Computed values

At the r²SCAN+rVV10 level, the (001) surface of Y6PdTe2 (space group Pnma) (ending in Te over Y and Y) shows a surface energy of 1.00 J/m2.

According to r²SCAN, a tetragonal Sr2GaSbO6(101) slab (space group #87) (outermost layer a half layer of Ga, subsurface O, from the bulk band edges) has an ionization potential of 5.14 eV.